Simulation summary

## theta-Al2O3, complex formed by an O monovacancy and O-site N (VO–NO), charge 0, spin 1/2, on the O site with 3 Al at a mean 1.83 Å and the O site with 4 Al at a mean 1.93 Å, about Cs symmetry
DD-PBE0 on HSE06 geometries results
remark: this charge is never the stable one
total spin population on the Al atoms: 0.69 electrons
total spin population on the N atoms: 0.04 electrons
total spin population on the O atoms: 0.27 electrons

## pristine β-Ga2O3(010), Br atom (bonded to 2 Ga of the surface) of reacted HBr (split into Br (on Ga) and H (on O)), coverage 0.73 per nm²
r²SCAN+rVV10 results
remark: the surface is metastable, as it has a lower form; other products may be lower
smallest r(Br–Ga) to a substrate atom: 2.41 Å
maximum bond length r_max(Br–Ga_surf): 2.57 Å
height h above the top non-H atom of the adsorbate-free slab: 1.8 Å

## amorphous oxide of Ga and Zn in the atomic ratio 1:1, O atom (bonded to 2 Ga and 2 Zn; 3.11 Å from the defect) at interstitial H (charge -1; as H on metal; nearest metals Zn at 1.7 Å, Zn at 1.7 Å, Ga at 3.1 Å, Ga at 3.2 Å and Ga at 3.4 Å)
DFT (r2SCAN) results
remark: not checked against measurements; a learned potential made the glass; usually not the lowest form at this charge; without the cell's charged background, about 0.2 eV higher per unit of positive charge; with the core hole its sign may differ
initial-state contribution to the O 1s binding energy shift from the average over O atoms in the defect-free film: -0.23 eV
ΔE_B(O 1s, initial state) with respect to the same site in the defect-free cell: -0.31 eV

## HfN (Fm-3m), randomly placed Cu atoms on Hf sites, 2.9 per 100 lattice sites, or 6% of the Hf sites, atoms at rest, averaged over directions
r²SCAN + Kubo-Greenwood on PBEsol geometries results
ρ_res: 15.1 μΩ cm
specific residual resistivity of the defects ρ_0/c: 5.2 μΩ cm per % of sites